{"formula": "BiSbTe3", "sg": "P2/m", "case": "calcium on the bismuth site (CaBi), atomically ordered alloy, growth limit most favourable to defect formation, calcium and bismuth chemical potentials of -3.83 and -0.67 eV, respectively, measured from the elements", "xc": "r²SCAN+rVV10 with HSE06 band edges + a hydrogenic model with r²SCAN's band mass", "remark": "an unsure finite-size correction; not checked against measurements", "E_form at the VBM (q = 0) [eV]": 0.50}
{"formula": "ordered Mg0.125Zn0.875Se", "sg": "F-43m", "case": "silver in an interstitial position (Ag_{i}), ordered phase of the alloy, optimal growth conditions for incorporation, Ag chemical potential 0 eV relative to its elemental reference", "xc": "r²SCAN with HSE06 band edges + a hydrogenic model with r²SCAN's band mass", "remark": "a lower state may be missing; not checked against measurements", "E_form at the VBM (q = 0) [eV]": 2.71}
{"formula": "rhombohedral Sb2Te3", "sg": "R-3m", "case": "iron in an interstitial position (Fe_{i}), optimal growth conditions for doping, Fe at 0 eV on a chemical-potential scale where the pure element is 0", "xc": "r²SCAN+rVV10 with HSE06 band edges", "remark": "an unsure finite-size correction; a lower state may be missing; not checked against measurements", "E_form at the VBM (q = +2) [eV]": 1.07, "E_form at the VBM (q = +1) [eV]": 1.17, "E_form at the VBM (q = 0) [eV]": 1.53, "defect formation energy at mid-gap [eV]": 1.39}
{"formula": "CaF2", "sg": "Fm-3m", "case": "C on F's site, with the pure elements as reservoirs", "xc": "HSE06", "remark": "not checked against measurements", "E_form at the VBM (q = -2) [eV]": 26.40}
{"formula": "ordered Ga0.75Al0.25P", "sg": "P-43m", "case": "iridium on the gallium site (IrGa), atomically ordered alloy, growth limit most favourable to defect formation, iridium and gallium chemical potentials of -1.21 and -0.42 eV, respectively, measured from the elements", "xc": "r²SCAN with HSE06 band edges", "remark": "a lower state may be missing; not checked against measurements", "E_form at the VBM (q = +1) [eV]": 2.03, "E_form at the VBM (q = 0) [eV]": 2.81, "defect formation energy at mid-gap [eV]": 2.81}
{"formula": "zinc blende BAs", "case": "niobium on the boron site (NbB), best-case growth conditions for incorporation, μ_Nb = -1.86 eV and μ_B = -0.24 eV with the elemental standard states as zero", "xc": "r²SCAN with HSE06 band edges", "remark": "not checked against measurements", "E_form at the VBM (q = +2) [eV]": 5.48, "E_form at the VBM (q = +1) [eV]": 5.55, "E_form at the VBM (q = 0) [eV]": 6.26, "E_form at the VBM (q = -1) [eV]": 7.48, "E_form at the VBM (q = -2) [eV]": 9.27, "defect formation energy at mid-gap [eV]": 6.26}
{"formula": "zircon-type ZrSiO4", "case": "tungsten in an interstitial position (W_{i}), optimal growth conditions for doping, W at 0 eV on a chemical-potential scale where the pure element is 0", "xc": "r²SCAN with HSE06 band edges", "remark": "a lower state may be missing; an unsure finite-size correction; not checked against measurements", "E_form at the VBM (q = +4) [eV]": -6.07}
{"formula": "tetragonal HfO2", "case": "iridium on the hafnium site (IrHf), best-case growth conditions for incorporation, μ_Ir = -0.66 eV and μ_Hf = -9.07 eV with the elemental standard states as zero", "xc": "r²SCAN with HSE06 band edges", "remark": "not checked against measurements", "E_form at the VBM (q = -1) [eV]": 5.34, "E_form at the VBM (q = -2) [eV]": 9.40, "E_form at the VBM (q = -3) [eV]": 12.46, "defect formation energy at mid-gap [eV]": 2.16}
{"formula": "GaAl3P4", "sg": "P-43m", "case": "interstitial H, an ordered alloy, in the growth that favours it most, with chemical potentials relative to the elements of -0.71 eV for H", "xc": "r²SCAN with HSE06 band edges", "remark": "a lower state may be missing; not checked against measurements", "E_form at the VBM (q = +1) [eV]": 0.81, "E_form at the VBM (q = -1) [eV]": 3.58, "defect formation energy at mid-gap [eV]": 1.96}
{"formula": "CdTe", "case": "arsenic on the tellurium site (AsTe), Δμi = 0 for all elements, relative to the elemental phases", "xc": "HSE06", "remark": "not converged with the cell's size; not checked against measurements", "E_form at the VBM (q = 0) [eV]": 1.86}
{"formula": "Pb2ZrTiO6", "sg": "R3m", "case": "Al on Ti's site, in the growth that favours it most, with chemical potentials relative to the elements of -6.62 eV for Al and -8.05 eV for Ti", "xc": "r²SCAN with HSE06 band edges", "remark": "not checked against measurements", "E_form at the VBM (q = +1) [eV]": 1.59}
{"formula": "YAG (Y3Al5O12)", "sg": "Ia-3d", "case": "phosphorus on the yttrium site (PY), best-case growth conditions for incorporation, μ_P = 0 eV and μ_Y = -4.25 eV with the elemental standard states as zero", "xc": "r²SCAN with HSE06 band edges", "remark": "not checked against measurements", "E_form at the VBM (q = -1) [eV]": 9.55, "E_form at the VBM (q = -2) [eV]": 14.37}
{"formula": "YAl3N4", "sg": "Cm", "case": "rhodium on the aluminum site (RhAl), ordered alloy structure, 2a position with 4 bonds to N averaging 1.95 Å in the host, growth conditions minimizing the defect formation energy, μ − μ(element) = -0.1 eV for Rh and -2.23 eV for Al", "xc": "r²SCAN with HSE06 band edges", "remark": "the host itself is unstable; the chemical potentials are unsure; an unsure finite-size correction; not checked against measurements", "E_form at the VBM (q = -4) [eV]": 16.54}
{"formula": "PbZrO3", "sg": "Pbam", "case": "potassium on the zirconium site (KZr), best-case growth conditions for incorporation, μ_K = -2.17 eV and μ_Zr = -9.04 eV with the elemental standard states as zero", "xc": "r²SCAN with HSE06 band edges", "remark": "not converged with the cell's size; not checked against measurements", "E_form at the VBM (q = +3) [eV]": 1.98, "E_form at the VBM (q = +2) [eV]": 2.93, "E_form at the VBM (q = +1) [eV]": 3.29, "E_form at the VBM (q = -1) [eV]": 4.92, "E_form at the VBM (q = -3) [eV]": 6.51, "defect formation energy at mid-gap [eV]": 0.72}
{"formula": "3R-MoS2", "case": "potassium in an interstitial position (K_{i}), optimal growth conditions for doping, K at -1.59 eV on a chemical-potential scale where the pure element is 0", "xc": "r²SCAN+rVV10 with HSE06 band edges", "remark": "a lower state may be missing; not converged with the cell's size; not checked against measurements", "E_form at the VBM (q = +1) [eV]": 1.89, "defect formation energy at mid-gap [eV]": 2.61}
{"formula": "GaAlSb2", "sg": "P-4m2", "case": "Si on Al's site, an ordered alloy, in the growth that favours it most, with chemical potentials relative to the elements of 0 eV for Si and -0.48 eV for Al", "xc": "r²SCAN+rVV10 with HSE06 band edges", "remark": "not checked against measurements", "E_form at the VBM (q = +1) [eV]": 0.07, "E_form at the VBM (q = -1) [eV]": 2.80, "defect formation energy at mid-gap [eV]": 0.62}